With ωB97X-D3(BJ), we obtain for gaseous SnMe2(OMe)2⁺ (doublet, cation of: dimethoxodimethyltin) a lowest net spin population on one methoxy moiety from Hirshfeld partitioning of 0.00 and a max Hirshfeld ρ_spin(OMe) over individual ligands of 0.97.
With r2SCAN with HSE06 band edges, we obtain for Ni on Al's site in α-AlF3 (R-3c) (remark: such peaks were too low in GaN; this method missed its lab check on levels) an emission maximum assuming radiative electron capture by a center of charge 0 of 5.40 eV.
With r2SCAN+rVV10, we obtain for a single adatom of Co on Mo(110) with one quarter of its top-layer sites taken by Al (remark: functionals disagree on its spin; the added element's arrangement is assumed) a distance to the closest Mo atom at the transition state for the easiest surface hop of 2.32 Å, a hTS of the easiest hop (zero at the clean surface's outermost atom) of 1.73 Å, a Bader charge at the saddle point of the lowest-barrier hop of -0.49 e and an abs(ms) of the adatom from Hirshfeld partitioning, saddle point of the lowest-barrier hop of 2.04 μB.
Calculations on Pd grown pseudomorphically on TiN(111), with O filling all sites of the next N layer with GGA-PBEsol (remark: the same calculation in r2SCAN+rVV10 missed its lab check on wetting; an idealized termination) yield a layer 1 addition energy per atom, relative to the equilibrium bulk metal (negative: wets) of 1.57 eV, a ΔEf (ML 2) per atom vs. unstrained bulk metal of 0.05 eV, a ΔEf (ML 3) per atom vs. unstrained bulk metal of 0.08 eV, a Δγ = (EML/sub − E_sub − N E_bulk)/A of 3.26 J/m² and a binding energy per atom of the first monolayer relative to free atoms (positive = bound) of 2.87 eV.
With r2SCAN-D4//ωB97X-D3(BJ), we obtain for gaseous Zn(EtCp)⁺ (singlet, cation of: (ethylcyclopentadienyl)zinc) a singlet-to-triplet electronic energy change of 0.04 eV.
With r²SCAN, we obtain for La substituting for Nb at the (112) coherent twin boundary in Nb (niobium) (Im-3m) (after a lateral shift from the ideal structure) (remark: not checked against measurements) a segregation energy at the site closest to the fault plane (negative = bound) of -0.090 eV.
Calculations on slip by 1/2[1-11] on the (110) plane in RuAl (ruthenium aluminide) (Pm-3m) (2% biaxial compressive strain in the plane) with PBEsol on r2SCAN geometries (remark: not checked against measurements) yield an unstable SFE with both in-plane and out-of-plane relaxation of 1000 mJ/m².
With harmonic transition-state theory on r2SCAN+rVV10//rev-vdW-DF2, we obtain for the surface reaction Ta(NH₃)I(a) → Ta(NH₃)(a) + I(a) on the N termination of ε-TaN(10-11) (remark: the same calculation in rev-vdW-DF2 missed its lab check on barriers) a log10 of the forward rate coefficient in s⁻¹ at 200 °C of 10.1, a log10 of the forward rate coefficient in s⁻¹ at 300 °C of 10.5, a log10 of the forward rate coefficient in s⁻¹ at 400 °C of 10.8 and a log10 of the reverse rate coefficient in s⁻¹ per surface site at 300 °C, for unit coverages of the reacting species of 10.4.
With r2SCAN+rVV10, we obtain for SiMe3(OMe) adsorbed on TiN(111), with a full layer of NH in the places of the next N (adsorbed without dissociation, 1.08/nm²) (remark: an idealized termination) a closest-contact distance between adsorbate H and surface H atoms not bonded to each other of 2.04 Å.
With optB88-vdW//r2SCAN+rVV10, we obtain for trimethylaluminium adsorbed on a full inhibitor layer of bis(dimethylamino)dimethylsilane (bound by SiMe2(NMe2)2 + H* → SiC4H12N* + C2H7N; 2.1 per nm²), less one molecule per cell, on amorphous SiO₂ with 4.1 OH/nm² (1.45 nm² supercell) (remark: not checked against measurements; one patch of a glass that a learned potential made; the reference layer relaxed to a lower form; the slab has a lower form) a molecular ΔE_ads (negative for binding) of -1.17 eV.
Calculations on heavily doped InGaZnO₄ (R3m) in which 3.1×10²¹ silicon atoms per cm³ replace 25% of the zinc atoms (host crystal with unmixed Ga and Zn layers at its undoped r2SCAN lattice constants, regularly spaced neutral dopants, without spin-orbit effects) with r²SCAN (remark: the same calculation in HSE06 missed its lab check) yield a calculated band gap change of the undoped host at the same electron concentration in a jellium background of -0.028 eV, an increase in the optical gap ΔEg,opt (undoped host, equal electron density in jellium) of 2.698 eV, an optical mass of the pristine host at the same free-electron density with compensating jellium of 0.786 m0 and an unscreened free-carrier plasma energy of the undoped crystal with as many electrons and a uniform neutralising background of 3.28 eV.
Calculations on gaseous SnMe3(NHMe) (name: trimethyl(methylamido)tin) with ωB97M-V//ωB97X-D3(BJ) (remark: the ion is at best metastable) yield an excess-electron orbital weight outside the occupied free-atom shells (relaxed anion) of 9 % and a root-mean-square radius of the excess electron's orbital at the optimized anion geometry of 2.4 Å.